DFT results

| formula | space group | theory | result |
|---|---|---|---|
| Al₂ZnPdSc₄ | R3̄m | r2SCAN meta-GGA | resistivity times mean free path along worst axis 20.7 ×10⁻¹⁶ Ω m² |
| In₄CuPd | I422 | r2SCAN meta-GGA | resistivity times mean free path along worst axis 10.1 ×10⁻¹⁶ Ω m² |
| In₂ZnPd₉ | P4/mmm | r2SCAN meta-GGA | resistivity times mean free path along worst axis 10.6 ×10⁻¹⁶ Ω m² |
| Ga₂Au₄Y₃ | C2/m | r2SCAN meta-GGA | resistivity times mean free path along worst axis 24.8 ×10⁻¹⁶ Ω m² |
| In₂Cs₂Cl₅ | Imma | r2SCAN+rVV10 | resistivity times mean free path along worst axis 460 ×10⁻¹⁶ Ω m² |
| Sc3AgC | R-3c | r2SCAN meta-GGA | resistivity times mean free path along worst axis 29.2 ×10⁻¹⁶ Ω m²; spin polarisation of current 22 % |
| SnRu₄Hf₃ | Pmmm | r2SCAN meta-GGA | resistivity times mean free path along worst axis 163 ×10⁻¹⁶ Ω m² |
| RhMg₄ | I4/m | r2SCAN meta-GGA | resistivity times mean free path along worst axis 21.6 ×10⁻¹⁶ Ω m² |
| La₂CaO₂ | I4/mmm | r2SCAN+rVV10 | resistivity times mean free path along worst axis 75.7 ×10⁻¹⁶ Ω m²; spin polarisation of current -24 % |
| Mg4RhPd | P4/mmm | r2SCAN meta-GGA | resistivity times mean free path along worst axis 13.2 ×10⁻¹⁶ Ω m² |
| AuMg₃Ba₄ | P4/mmm | r2SCAN meta-GGA | resistivity times mean free path along worst axis 19.9 ×10⁻¹⁶ Ω m² |
| Rh₂ScY | P4/mmm | r2SCAN meta-GGA | resistivity times mean free path along worst axis 17.7 ×10⁻¹⁶ Ω m² |
| BaMgZnGa | R3m | r2SCAN meta-GGA | resistivity times mean free path along worst axis 35.7 ×10⁻¹⁶ Ω m²; spin polarisation of current -15 % |
| Zn₃Au₂Sr | P6/mmm | r2SCAN meta-GGA | resistivity times mean free path along worst axis 14.6 ×10⁻¹⁶ Ω m² |
| La3Ru2Ge7 | Cmmm | r2SCAN meta-GGA | resistivity times mean free path along worst axis 45.3 ×10⁻¹⁶ Ω m² |
| Au₂Cu | C2/m | r2SCAN meta-GGA | resistivity times mean free path along worst axis 10.2 ×10⁻¹⁶ Ω m² |
| Sn₄MgSc | I4/mcm | r2SCAN meta-GGA | resistivity times mean free path along worst axis 28.3 ×10⁻¹⁶ Ω m² |
| IrBaAs₂ | Cmcm | r2SCAN meta-GGA | resistivity times mean free path along worst axis 32.3 ×10⁻¹⁶ Ω m² |
| Y4Au3Si | Pmm2 | r2SCAN meta-GGA | resistivity times mean free path along worst axis 116 ×10⁻¹⁶ Ω m² |
| Cu₂Bi₂SrO₄Se₂ | I4/mmm | r2SCAN+rVV10 | resistivity times mean free path along worst axis 254 ×10⁻¹⁶ Ω m² |
| InRu₅Y₆ | Cmmm | r2SCAN meta-GGA | resistivity times mean free path along worst axis 23.9 ×10⁻¹⁶ Ω m² |
| IrNiFeW | I4̄m2 | r2SCAN meta-GGA | resistivity times mean free path along worst axis 14.9 ×10⁻¹⁶ Ω m²; spin polarisation of current -44 % |
| RuZnGe4 | I4/mcm | r2SCAN meta-GGA | resistivity times mean free path along worst axis 102 ×10⁻¹⁶ Ω m² |
| ZnSc₃N | Imma | r2SCAN meta-GGA | resistivity times mean free path along worst axis 229 ×10⁻¹⁶ Ω m² |
| Zn₂Cu₃Y | Cmmm | r2SCAN meta-GGA | resistivity times mean free path along worst axis 11.3 ×10⁻¹⁶ Ω m² |
| GaInYLa | P4mm | r2SCAN meta-GGA | resistivity times mean free path along worst axis 25.4 ×10⁻¹⁶ Ω m² |
| Y₆Te₃Se₂ | R3̄m | r2SCAN+rVV10 | resistivity times mean free path along worst axis 84.8 ×10⁻¹⁶ Ω m²; spin polarisation of current 23 % |
| In₂Ta₃TiC₂ | P3m1 | r2SCAN meta-GGA | resistivity times mean free path along worst axis 44.5 ×10⁻¹⁶ Ω m² |
| Y₄SbSe₃ | Cmmm | r2SCAN+rVV10 | resistivity times mean free path along worst axis 21.3 ×10⁻¹⁶ Ω m² |
| BaLa | P4/nmm | r2SCAN meta-GGA | resistivity times mean free path along worst axis 36.1 ×10⁻¹⁶ Ω m²; spin polarisation of current -12 % |
| LaPtSnH2 | P63/mmc | r2SCAN meta-GGA | resistivity times mean free path along worst axis 28.2 ×10⁻¹⁶ Ω m² |
| Mn₆V₅Nb | Cmmm | r2SCAN meta-GGA | resistivity times mean free path along worst axis 12.1 ×10⁻¹⁶ Ω m²; spin polarisation of current 25 % |